Computed values

Crystal  Case  Theory  Remark  Result
hydroxylated α-cristobalite SiO2(101) with 4.9 single silanols per nm²  etch step (*O)2ZrF2 + HF(g) → (*O)ZrF3···*OH (HF adding across the Zr-O back bond; once the site has reacted with 1 HF; Zr in place of the reacting Si atom; the site also has a dative bond to *OH), in-plane supercell area: 1.63 nm2  r²SCAN+rVV10  not checked against measurements  adsorption energy before reaction (negative if bound) -0.73 eV; ΔE from the separated reactants to the product -0.80 eV; ΔE (separated reactants → product, best site) -0.89 eV
clean Si(001)-2×1 (4-dimer supercell)  reaction PH3(g) → PH2* + H* (dissociative adsorption) at the two atoms of one dimer (bare Si and bare Si), 1.18 nm² simulation cell  rev-vdW-DF2//r²SCAN+rVV10  not checked against measurements  adsorption energy before reaction (negative if bound) -1.13 eV; ΔE_rxn from the separated reactants to the product -2.15 eV